Calculated properties

CdHgOSe in Pca21, (100) surface, 10.0 Å film / HSE06 (remark: doubtful: it includes the strain energy of another functional's geometry) / surface energy σ 0.29 J/m2
monoclinic Pt$_8$Y$_2$P in Cm, #8, neutral Pt monovacancy ($\mathrm{V_{Pt}}$) (site 2 of 5), 33-atom cell, chemical potentials of the pure elements / HSE06 (remark: doubtful: it includes the strain energy of another functional's geometry) / defect formation energy 2.12 eV
monoclinic VHf$_3$S$_2$Se$_6$ in Cm, #8, neutral Hf monovacancy ($\mathrm{v_{Hf}}$) (next to 1 S and 5 Se), 36-atom cell, chemical potentials of the pure elements / rVV10 / defect formation energy 6.20 eV
Ti2MnPd9 in P4/mmm, Mg substituting for Mn, 1 in 4 / r2SCAN / average DOS within approximately ±0.4 eV of the Fermi level 0.535 states/eV per atom / degree of spin polarisation around E$_F$ 3.48 % / total spin moment m$_s$ of the cell 13.18 μ_B / maximum atom-resolved spin moment 4.319 μ_B
tetragonal RhMnHf$_2$ in P4/mmm, #123, (110) face, d$_{slab}$ = 8.9 Å / HSE06 (remark: doubtful: it includes the strain energy of another functional's geometry) / surface energy σ 1.79 J/m2
orthorhombic AlRu$_2$LaO$_6$ in Pmn2$_1$, #31, (010) face, d$_{slab}$ = 11.1 Å / PBEsol / surface energy σ 1.13 J/m2
monoclinic ScSbSe$_2$Te in Cm, #8, 2D slab, 2-layer stack / rVV10 (remark: doubtful: the gap is so narrow that the bands may be inverted) / conduction-band effective mass 0.34 mₑ
LiBa2CuP2 in P-6m2, Cd substituting for Li, 1 in 4 / PBE0 (remark: doubtful: a missing or small moment may come from starting with too little spin, or none) / calculated E$_{LUMO}$ − E$_{HOMO}$ 0.000 eV / total spin moment m$_s$ of the cell 0.000 μ_B / maximum atom-resolved spin moment 0.000 μ_B
tetragonal GaKPo$_2$ in I4/mcm, #140, (101) face, d$_{slab}$ = 11.0 Å / PBEsol / surface energy σ 0.29 J/m2
Y5SiSe5 in C2/m, (100) surface, 6.1 Å film / LDA / work function φ 3.84 eV
RuPtNi2Al4 in P4mm, (110) surface, 10.6 Å film / HSE06 / work function φ 4.84 eV
tetragonal Ga$_4$V$_2$Er in I4/mmm, #139 / vdW-DF2 (remark: doubtful: it includes the strain energy of another functional's geometry) / formation energy per atom -0.10 eV atom⁻¹
LaVN2 in P31, O substituting for N, 1 in 18 / r²SCAN+rVV10 / substitution energy -2.04 eV
monoclinic SnIn$_2$CdAs$_3$P in Cm, #8 / PET-OMat-S (machine-learned potential) / shear modulus (VRH average) 25.23 GPa / E$_{Hill}$ 64.73 GPa / frequency of the highest optical mode at Γ in the computed cell 299.1 cm⁻¹ / E$_{mix}$ (ref. CdIn$_2$SnAs$_4$ and CdIn$_2$SnP$_4$, both I$\bar{4}$2m) 2.732 meV per atom / ν$_{VRH}$ 0.283 / aggregate compressional wave velocity V$_P$ 4.015 km s⁻¹
orthorhombic FeSeO$_4$ in Pmn2$_1$, #31, (100) face, d$_{slab}$ = 11.9 Å / r2SCAN (remark: not the ground state) / E$_{vac}$ − E$_{VBM}$ 5.64 eV
Ba3Au4 in R-3, Pt substituting for Au (site 1 of 3), 1 in 16 / optB88-vdW / average DOS within approximately ±0.4 eV of the Fermi level 0.495 states/eV per atom
hexagonal Ni$_4$CaB in P6/mmm, #191, C-for-B substitution ($\mathrm{C_{B}}$), 1 in every 6 substituted / PET-OMAD-S (machine-learned potential) / substitution energy 0.84 eV
tetragonal Zr$_3$Te in P4/mmm, #123, Se-for-Te substitution ($\mathrm{Se_{Te}}$), 1 in every 8 substituted / HSE06 / substitution energy -0.10 eV
tetragonal AuMoV$_2$ in P4/nmm, #129, (100) face, d$_{slab}$ = 9.2 Å / HSE06 / work function φ 3.90 eV
cubic InAuPdY in F$\bar{4}$3m, #216, (110) face, d$_{slab}$ = 4.8 Å / r²SCAN+SOC (remark: doubtful) / average DOS within approximately ±0.2 eV of the Fermi level 0.568 states/eV per atom
hexagonal CuNbSe$_2$ in P6$_3$mc, #186, (11$\bar{2}$0) face, d$_{slab}$ = 3.5 Å / r2SCAN / calculated energy gap 0.00 eV
monoclinic Rh$_3$Ir$_3$Sc$_2$B$_4$ in P2/m, #10, Fe-for-Ir substitution ($\mathrm{Fe_{Ir}}$) (site 1 of 2), 1 in every 6 substituted / PET-OMat-S (machine-learned potential) / substitution energy 0.39 eV
In$_3$Zn$_2$, (100)-oriented film, thickness ≈ 11 Å / PBEsol / work function φ 4.16 eV
monoclinic SmRbC$_2$O$_6$ in C2/c, #15 / HSE06 / magnetic moment per atom 0.50 Bohr magnetons per atom